Calculated properties

compound & symmetry & system & theory & result \\
\hline
trigonal Sr$_3$Ni$_2$Cu$_2$Sb$_4$ & P-3m1, trigonal & 121Sb Mössbauer parameters & r²SCAN+rVV10 & mean isomer shift against InSb 1.57 mm/s \\
tetragonal LaMgGeSi & I4$_1$/amd, tetragonal & - & r2SCAN & mean Bader basin volume (La) 23.3 Å³; mean Bader basin volume (Mg) 9.2 Å³; mean Bader basin volume (Ge) 34.4 Å³; mean Bader basin volume (Si) 21.4 Å³ \\
rhombohedral CsBe$_2$PuF$_8$ & R32, rhombohedral & - & r2SCAN & calculated least direct gap 0.98 eV; calculated band gap with spin-orbit coupling 0.51 eV \\
rhombohedral Rb$_2$Ni$_3$InF$_{12}$ & R-3m, rhombohedral & - & r²SCAN+U & mean Bader charge (Rb) 0.94 e; mean Bader charge (Ni) 1.60 e; mean Bader charge (In) 2.19 e; mean Bader charge (F) -0.74 e \\
rhombohedral magnesium sulphide & R3m, rhombohedral & - & r²SCAN shifted to the HSE06 gap & onset of direct absorption at 1 per μm 4.60 eV; calculated onset above band gap 0.07 eV; onset of direct absorption at 10 per μm 5.57 eV; direct absorption at 589 nm 0.00 per μm; efficiency of an ideal solar cell 0.5 μm thick by direct absorption 0.0 % \\
tetragonal W$_4$Ir$_5$Ga & P4/mmm, tetragonal & - & r2SCAN & shear modulus 178 GPa; Young's modulus 453 GPa; Poisson ratio 0.27; density 20 g/cm³; hydrostatic bulk modulus 329 GPa; universal anisotropy index 0.50 \\
orthorhombic tricalcium diborate & Pnnm, orthorhombic & - & r2SCAN & distance to the next valence band 0.00 eV \\
CuNi3Se4 & P-4m2 & - & r2SCAN & nearest neighbours (Ni–Se) 2.29 Å; nearest neighbours (Cu–Se) 2.37 Å \\
orthorhombic Mn$_2$AsP & Pmma, orthorhombic & - & r2SCAN & colour CIELAB (L*) 77; colour CIELAB (a*) 2; colour CIELAB (b*) 12; colour CIELAB (C*) 12 \\
Fe2NiSi & F-43m & - & r2SCAN & shear modulus 94.2 GPa; Young's modulus 246 GPa; Poisson ratio 0.31; density 7.41 g/cm³; hydrostatic bulk modulus 211 GPa; universal anisotropy index 1.4 \\
tetragonal BaIn$_2$Sn$_2$ & I4/mmm, tetragonal & - & r2SCAN & formation energy -0.39 eV/atom \\
Y5Cu3 & P4/mmm & - & r2SCAN & magnetic moment 0.00 μB/atom \\
Y2MgHfO6 & P21/c & - & r2SCAN & bulk over shear modulus 1.94; longitudinal sound speed 6.45 km/s; transverse sound speed 3.57 km/s; mean sound speed 3.97 km/s; Debye temperature 515 K; minimum lattice thermal conductivity 1.4 W/(m K) \\
tetragonal Hf$_2$PdAl & P4/nmm, tetragonal & - & r2SCAN & interband ε2 (3 eV) 11; interband ε2 (5 eV) 9.4 \\
monoclinic Y$_6$BiAs$_2$S$_3$ & C2/m, monoclinic & - & r2SCAN & mean interband ε2 from 800 to 2500 nm 9.7 \\
orthorhombic CdZn$_4$Te$_4$S & Imm2, orthorhombic & - & r²SCAN+rVV10 & shear modulus 23.6 GPa; Young's modulus 61.7 GPa; Poisson ratio 0.31; density 5.56 g/cm³; hydrostatic bulk modulus 54.2 GPa; universal anisotropy index 0.78 \\
hexagonal MgAg$_5$ & P-62m, hexagonal & - & r2SCAN & unscreened plasma energy of free electrons 8.20 eV; least unscreened plasma energy over polarisations 8.06 eV; lowest plasmon 7.35 eV; plasmonic quality −ε1/ε2 at 633 nm 4.2; sunlight absorbed by an opaque piece 11 %; daylight through a 10 nm film 43 % \\
monoclinic C$_{15}$H$_{11}$AsOS$_2$ & Cc, monoclinic & - & r²SCAN+rVV10 & energy above hull 260 meV/atom; cohesive energy 5.07 eV/atom; density 1.67 g/cm³ \\
Lu5Co4Si14 & P21/c & - & r2SCAN & mean Bader basin volume (Lu) 13.7 Å³; mean Bader basin volume (Co) 13.3 Å³; mean Bader basin volume (Si) 16.6 Å³ \\
CsTl3In2I6 & C2/m & - & r²SCAN+rVV10 & field gradient Vzz (Cs) -2.88 ×10²¹ V/m²; field gradient's asymmetry (Cs) 0.23; quadrupole coupling size (Cs) 0.238 MHz; highest NQR line (Cs) 0.051 MHz; field gradient Vzz (In) -1.24 ×10²¹ V/m²; field gradient's asymmetry (In) 0.06 \\
orthorhombic Y$_4$BBr$_6$ & Pbam, orthorhombic & - & r²SCAN+rVV10 & resistivity times mean free path along worst axis 468 ×10⁻¹⁶ Ω m² \\
monoclinic LiMg$_2$ScS$_4$ & P2/m, monoclinic & - & r²SCAN shifted to the HSE06 gap & refractive index at long wavelengths 2.37; electronic permittivity 5.62; refractive index at 589 nm 2.50; birefringence at long wavelengths 0.094; birefringence at 589 nm 0.122; onset of direct absorption at 1 per μm 2.88 eV \\
monoclinic GdY$_3$Fe$_4$O$_{12}$ & Pm, monoclinic & - & r²SCAN+U & effective density of valence states at 300 K 1.2e+20 per cm³; distance to the next valence band of its spin 0.00 eV; distance to the valence top of the other spin 0.00 eV \\
CsTi(SO4)2 & P-1 & - & r²SCAN+U & nearest neighbours (S–O) 1.45 Å; nearest neighbours (Ti–O) 2.01 Å; nearest neighbours (Cs–O) 3.12 Å \\
trigonal FrFeCr$_2$O$_8$ & P-3, trigonal & - & r²SCAN+U shifted to the HSE06 gap & refractive index at long wavelengths 2.05; electronic permittivity 4.20; refractive index at 589 nm 2.16; birefringence at long wavelengths 0.010; birefringence at 589 nm 0.023; Abbe number 12 \\
rhombohedral Cs$_4$SrF$_6$ & R-3c, rhombohedral & - & r2SCAN & nearest neighbours (Sr–F) 2.41 Å; nearest neighbours (Cs–F) 2.93 Å \\
rhombohedral CdAl$_4$As$_4$Se & R3m, rhombohedral & - & HSE06 & calculated band gap 2.24 eV \\
Zr4Rh12P & Im-3m & - & r2SCAN & colour CIELAB (L*) 80; colour CIELAB (a*) -1; colour CIELAB (b*) -2; colour CIELAB (C*) 2 \\
orthorhombic MnPd$_8$Bi$_2$ & Immm, orthorhombic & - & r2SCAN & field gradient Vzz (Mn) -0.44 ×10²¹ V/m²; field gradient's asymmetry (Mn) 0.20; quadrupole coupling size (Mn) 3.50 MHz; highest NQR line (Mn) 1.04 MHz; field gradient Vzz (Bi) -18.7 ×10²¹ V/m²; field gradient's asymmetry (Bi) 0.56 \\
tetragonal Mg$_5$Zn & P4/mmm, tetragonal & - & r2SCAN & bulk modulus 43 GPa \\
tetragonal SrIr$_4$B$_4$ & P4$_2$/n, tetragonal & - & r2SCAN & formation energy -0.53 eV/atom \\
Cs3(HSeO4)(SeO4) & P21/m & - & r²SCAN + SOC & valence spin splitting 0.00 meV; valence spin splitting coefficient α 0.00 eV Å; conduction spin splitting 0.00 meV; conduction spin splitting coefficient α 0.00 eV Å \\